| crystal | system | method | remark | ε(+2/0) − E_VBM, In₀.₅Ga₀.₅As [eV] | ε(+1/0) − E_VBM, In₀.₅Ga₀.₅As [eV] |
|---|---|---|---|---|---|
| substitutional As on the Al site near the interface of Al₂O₃ on cation-terminated In₀.₅Ga₀.₅As(001) | 2.1 Å into the amorphous Al2O3 from interface 1, the upper cation-terminated (001) face of In0.5Ga0.5As against Al2O3, at a site bonded to 6 O | TASK | one site in one model; one charge is only metastable; includes a wider rearrangement of the stack; not converged with the cell's size; the same calculation in HSE06 missed its lab check | -0.34 | -1.36 |